Formula, Space group, Case, Theory, Remark, Result
(1 1 1)-oriented cubic Sc6In2O surface, Fm-3m, 15.4 Å film, r2SCAN, -, mean distance to the nearest neighbour 2.430 Å; distance between the film's outermost nuclei 13.03 Å; shortest distance between two atoms 2.210 Å
Ba2Rh, P42/mnm, "(001) surface, 11.4 Å film", HSE06, -, work function 2.30 eV
Au6InSn3, Cmc21, "neutral Sn vacancy (5-fold site), 40-atom cell", PBEsol, -, density of states within about 0.4 eV of the Fermi level 0.367 states/eV per atom
Li3MgAl4, P-4m2, "Cd substituting for Li (14-fold site), 1 in 12", PBEsol, -, lattice constant a 4.233 Å; lattice constant c 7.591 Å; change in volume per atom 1.980 %
tetragonal Sc2GaAl3N6, P4mm, "substitutional Ca on the Sc site (site 1 of 2), 1 in 8", optB86b-vdW, -, computed widest gap near the Fermi level 0.706 eV; computed gap between filled and empty levels 0.000 eV
orthorhombic CsRbMgMnF6, Pmmm, -, r2SCAN, -, formation energy -3.27 eV/atom
rhombohedral Mg2YPd4Al, R-3m, -, r2SCAN+D3(BJ), -, density of states within about 0.2 eV of the Fermi level 0.385 states/eV per atom
(1 0 0)-oriented orthorhombic TiNbO4 surface, Pmma, 3.9 Å film, PBEsol, -, surface energy 0.44 J/m2
Y4PtSe2S, P2/m, "Hf substituting for Y (next to 2 Pt, 1 S and 3 Se), 1 in 16", mBEEF, doubtful: it includes the strain energy of another functional's geometry, substitution energy 1.42 eV
tetragonal Ti2Mn2Ir2AlGe, P-4m2, "neutral Ir-on-Ge antisite defect, 32-atom cell, from the pure elements", r2SCAN, -, formation energy 0.51 eV
FeCu2Al4, Fmmm, -, PBEsol+DMFT, -, largest lasting moment of a d shell in the paramagnet 0.466 μB; largest instantaneous moment of a d shell 1.652 μB; mass enhancement of the quasiparticles 1.379
monoclinic Cu2GeTe3, Cm, "substitutional Pb on the Ge site, 1 in 5", PBEsol, -, density of states within about 0.4 eV of the Fermi level 0.288 states/eV per atom
(1 1 0)-oriented MnP-type PdSi surface, Pnma, 7.3 Å film, PBEsol, -, density of states within about 0.2 eV of the Fermi level 0.303 states/eV per atom
SnPtO4, -, "neutral Sn vacancy defect in a sheet, 36-atom cell", PBEsol, doubtful, ionization energy 7.30 eV
orthorhombic YNiO3 perovskite, -, -, HSE06, -, computed band gap 0.00 eV
hexagonal Au7Al3, P63mc, "substitutional Cd on the Al site, 1 in 12", r2SCAN, -, density of states within about 0.4 eV of the Fermi level 0.267 states/eV per atom
(1 0 0)-oriented LaYbO3 perovskite surface, -, 6.0 Å film, MACE-MPA-0 (machine-learned potential), -, surface energy 0.64 J/m2
orthorhombic YbCuPbSe3, Cmcm, "neutral Pb vacancy defect, 36-atom cell, from the pure elements", PBEsol, -, formation energy 1.89 eV
Sn3Ge2Si2, P1, "As substituting for Si (next to 3 Ge and 1 Si), 1 in 8", HSE06, -, computed gap between filled and empty levels 0.000 eV
orthorhombic BaPdSiGe2, Fmm2, -, BEEF-vdW, -, density of states within about 0.4 eV of the Fermi level 0.380 states/eV per atom
monoclinic Sn4GeS4Se, Cm, "substitutional Al on the Sn site (site 1 of 4), 1 in 12", PET-OMat-S (machine-learned potential), doubtful, substitution energy -0.39 eV
(1 0 0)-oriented orthorhombic Mg3SSe2 surface, Immm, 9.5 Å film, BEEF-vdW, -, electron affinity 4.08 eV
(1 1 0)-oriented tetragonal MnPd4Al5 surface, P4/mmm, 4.3 Å film, HSE06, doubtful, density of states within about 0.2 eV of the Fermi level 0.347 states/eV per atom; spin polarisation near the Fermi level -9.73 %
TaPt2S3Se3, P3m1, "neutral S-on-Se antisite (site 2 of 3), 36-atom cell", HSEsol, -, density of states within about 0.4 eV of the Fermi level 0.176 states/eV per atom